First-principles data

According to r2SCAN, intermetallic Hf2WPt (P4/mmm, tetragonal) has a crystal density of 16.87 g cm⁻³, a ⟨dNN⟩ of 2.859 Å, a cell length a of 3.337 Å, a c of 6.503 Å and an average distance from the W site to its 8 nearest neighbors of 2.853 Å. At the HSE06 level, cubic perovskite TlNiF3 (+1% equibiaxial strain in (110)) shows a crystal density of 7.527 g cm⁻³, a ⟨dNN⟩ of 2.230 Å, a minimum distance from Ni to its nearest neighbors of 2.061 Å, a first-shell Ni bond distance (max.) of 2.079 Å and a strain perpendicular to the (110) plane of -0.837 %. According to HSE06, scandium indium gallium nitride (Sc2InGaN4) (Ima2, orthorhombic) has a crystal density of 4.931 g cm⁻³, a ⟨dNN⟩ of 2.034 Å, a cell length a of 6.768 Å, a b lattice parameter of 6.788 Å and a c of 9.689 Å. At the r2SCAN level, CaPtGe2 (R-3m) shows a crystal density of 7.814 g cm⁻³, a ⟨dNN⟩ of 2.674 Å, a cell length a of 4.180 Å, a c of 16.03 Å and an average distance from the Ca site to its 6 nearest neighbors of 3.027 Å. According to r2SCAN, Sc4PdCo3 (R-3m) has a crystal density of 6.117 g cm⁻³, a ⟨dNN⟩ of 2.662 Å, a cell length a of 4.464 Å, a c of 21.86 Å and an average distance from the Co site to its first coordination shell of 2.866 Å. According to r2SCAN, barium hafnium titanium oxide (Ba6HfTi3O14) (Amm2, orthorhombic) has a crystal density of 6.477 g cm⁻³, a ⟨dNN⟩ of 2.184 Å, a cell length a of 5.721 Å, a b lattice parameter of 5.721 Å, a c of 21.46 Å and an average distance from the Ti site to its 6 nearest neighbors of 2.001 Å. At the HSE06 level, potassium scandium bismuth oxide (KScBi2O6) (R3, rhombohedral) (R3-type order, 38% pairs of dissimilar atoms) shows a crystal density of 6.809 g cm⁻³, a ⟨dNN⟩ of 2.162 Å, a cell length a of 5.751 Å and a c of 30.55 Å. According to PBEsol, barium uranium chromium oxide (Ba2UCrO6) (P4/mmm, tetragonal) (P4/mmm-type order, 33% pairs of dissimilar atoms) has a crystal density of 7.608 g cm⁻³ and a ⟨dNN⟩ of 2.188 Å. At the HSE06 level, B2 CsBr shows a crystal density of 4.268 g cm⁻³, a ⟨dNN⟩ of 3.775 Å, a cell length a of 4.358 Å and an average distance from the Cs site to its 8 nearest neighbors of 3.775 Å. Experiment gives CsBr (Pm-3m) a density of 4.43 g/cm³ (initial density of shock specimen) and a = 4.296 Å (CsCl type). At the r2SCAN level, In3GaAs3Sb (Amm2) shows a crystal density of 5.523 g cm⁻³, a ⟨dNN⟩ of 2.576 Å, a cell length a of 4.329 Å, a b lattice parameter of 8.633 Å, a c of 12.24 Å and an average distance from the As site to its 4 nearest neighbors of 2.623 Å. According to r2SCAN+D3(BJ), Cu2As2SeS (Pc, monoclinic) has a crystal density of 6.209 g cm⁻³, a ⟨dNN⟩ of 2.352 Å, a cell length a of 5.888 Å, a b lattice parameter of 5.984 Å, a c of 5.890 Å and a conventional unit cell angle β of 90.08 deg. At the PBEsol level, Au2HgSiS3Te (Cm, monoclinic) shows a crystal density of 7.533 g cm⁻³, a ⟨dNN⟩ of 2.319 Å, a cell length a of 8.512 Å, a b lattice parameter of 7.930 Å, a c of 6.957 Å and a conventional unit cell angle β of 127.4 deg. According to PBEsol, barium iron cobalt oxide (Ba2FeCoO6) (Fm-3m, cubic) has a crystal density of 6.891 g cm⁻³, a ⟨dNN⟩ of 2.090 Å, a cell length a of 7.764 Å and an average distance from the Fe site to its 6 nearest neighbors of 1.921 Å. According to HSE06, NaFeS2 (I-42d) has a crystal density of 2.541 g cm⁻³, a ⟨dNN⟩ of 2.393 Å, a cell length a of 6.174 Å, a c of 9.803 Å and an average distance from the Na site to its 4 nearest neighbors of 2.796 Å. According to PBEsol, intermetallic TiNb (Pmmn, orthorhombic) has a crystal density of 6.885 g cm⁻³, a ⟨dNN⟩ of 2.737 Å, a cell length a of 3.276 Å, a b lattice parameter of 4.646 Å, a c of 8.922 Å and an average distance from the Nb site to its first coordination shell of 2.917 Å. According to PBEsol, gold gallium sulfide (Au2GaS3) (Cc, monoclinic) has a crystal density of 7.418 g cm⁻³, a ⟨dNN⟩ of 2.314 Å, a cell length a of 7.306 Å, a b lattice parameter of 11.73 Å, a c of 6.362 Å and a conventional unit cell angle β of 113.1 deg. According to HSE06, lanthanum yttrium aluminum oxide (La3YAl2O9) (P3m1, trigonal) has a crystal density of 5.770 g cm⁻³, a ⟨dNN⟩ of 2.159 Å, a cell length a of 3.664 Å, a c of 17.41 Å and an average distance from the Al site to its 4 nearest neighbors of 2.035 Å. At the HSE06+D3 level, aluminum gallium telluride (Al2GaTe3) (C2/m, monoclinic) shows a crystal density of 4.447 g cm⁻³, a ⟨dNN⟩ of 2.578 Å, a cell length a of 18.05 Å, a b lattice parameter of 4.082 Å, a c of 10.70 Å and a conventional unit cell angle β of 106.3 deg. According to r2SCAN, intermetallic Hf3Ru (Pm-3n, cubic) has a crystal density of 13.82 g cm⁻³, a ⟨dNN⟩ of 2.753 Å, a cell length a of 5.348 Å and an average distance from the Hf site to its 14 nearest neighbors of 3.107 Å. At the PBEsol level, intermetallic NiAg (Pmma, orthorhombic) (opposite spins on successive (100) layers) shows a crystal density of 10.24 g cm⁻³ and a ⟨dNN⟩ of 2.597 Å. At the PBEsol level, intermetallic Hg9Li (Pmmm, orthorhombic) shows a crystal density of 13.38 g cm⁻³, a ⟨dNN⟩ of 3.074 Å, a cell length a of 3.534 Å, a b lattice parameter of 3.852 Å, a c of 16.52 Å and an average distance from the Hg site to its 12 nearest neighbors of 3.211 Å. According to r2SCAN, yttrium aluminum oxide (Y3AlO6) (R-3, rhombohedral) (at a pressure of 9 GPa) has a crystal density of 5.217 g cm⁻³, a ⟨dNN⟩ of 1.999 Å and a shortest Al nearest-neighbor distance of 1.907 Å. According to r2SCAN, L12 CoPt3 (-0.75% [110] uniaxial strain) has a crystal density of 18.59 g cm⁻³, a ⟨dNN⟩ of 2.718 Å, a minimum distance from Co to its nearest neighbors of 2.718 Å, a first-shell Co bond distance (max.) of 2.734 Å and a mean transverse normal strain of 0.156 %. At the r2SCAN level, B6NAs5 (Pmm2, orthorhombic) shows a crystal density of 5.088 g cm⁻³, a ⟨dNN⟩ of 1.906 Å, a cell length a of 3.285 Å, a b lattice parameter of 9.823 Å, a c of 4.587 Å and an average distance from the As site to its 4 nearest neighbors of 2.058 Å. At the r2SCAN level, Sr2La2NiW2O12 (R-3m, rhombohedral) shows a crystal density of 7.426 g cm⁻³, a ⟨dNN⟩ of 2.069 Å, a cell length a of 5.567 Å, a c of 26.78 Å and an average distance from the Ni site to its 6 nearest neighbors of 2.007 Å. At the HSE06 level, silver gold zinc oxide (Ag3AuZn2O8) (P-1, triclinic) shows a crystal density of 7.847 g cm⁻³, a ⟨dNN⟩ of 1.997 Å, a cell length a of 5.623 Å, a b lattice parameter of 5.686 Å, a c of 6.440 Å and an average distance from the Zn site to its 8 nearest neighbors of 2.419 Å. According to PBEsol, ZrMn2Ga3 (P4/mmm) has a crystal density of 7.729 g cm⁻³, a ⟨dNN⟩ of 2.628 Å, a cell length a of 3.146 Å, a c of 8.904 Å and an average distance from the Ga site to its first coordination shell of 2.815 Å. At the PBEsol level, intermetallic SrPtAu4 (P-6m2, hexagonal) shows a crystal density of 14.70 g cm⁻³, a ⟨dNN⟩ of 2.837 Å, a cell length a of 5.575 Å, a c of 4.495 Å and an average distance from the Au site to its first coordination shell of 2.774 Å. According to r2SCAN, chalcopyrite MgSiP2 has a crystal density of 2.285 g cm⁻³, a ⟨dNN⟩ of 2.323 Å, a cell length a of 5.713 Å, a c of 10.18 Å and an average distance from the Mg site to its 4 nearest neighbors of 2.541 Å. In the lab, MgSiP2 (I-42d) shows a density of 2.3 g/cm³ (chalcopyrite, 298 K, X-ray) and a = 5.72, c = 10.12 Å (chalcopyrite, 298 K). According to r2SCAN, Ta3Ir2PdGaAl2 (Amm2, orthorhombic) has a crystal density of 13.67 g cm⁻³, a ⟨dNN⟩ of 2.663 Å, a cell length a of 2.910 Å, a b lattice parameter of 12.92 Å, a c of 7.479 Å and an average distance from the Ta site to its 13 nearest neighbors of 2.862 Å. At the r2SCAN level, intermetallic Sr2Hg2InGa5 (C2, monoclinic) shows a crystal density of 7.429 g cm⁻³, a ⟨dNN⟩ of 2.795 Å, a cell length a of 6.327 Å, a b lattice parameter of 11.61 Å, a c of 6.327 Å and a conventional unit cell angle β of 90.38 deg. At the PBEsol level, intermetallic Ti2FePt (P4/mmm, tetragonal) shows a crystal density of 10.46 g cm⁻³, a ⟨dNN⟩ of 2.574 Å, a cell length a of 2.840 Å, a c of 6.823 Å and an average distance from the Pt site to its 14 nearest neighbors of 2.881 Å.